Computed values

With r2SCAN+rVV10, we obtain for Ni-doped monoclinic HfO₂ (P21/c) with Ni on 6.25% of cation sites and charge-compensating vacancies on 3.12% of O sites (zero stress, one Hf₃₀Ni₂O₆₂ special quasirandom structure (SQS)) a Bader charge of Ni (average) of 1.30 e, a Bader charge of Hf (average) of 2.72 e and a Bader charge of O (average) of -1.36 e.
With r2SCAN+rVV10, we obtain for monoclinic (P21/c) Hf0.5Zr0.5O2 with Ni on 6.25% of the cation sites and compensating vacancies on 3.12% of the O sites (stress-free, one quasi-random Hf15Zr15Ni2O62 cell) a Bader charge of Ni (average) of 1.30 e, a Bader charge of Hf (average) of 2.72 e, a Bader charge of Zr (average) of 2.67 e and a Bader charge of O (average) of -1.35 e.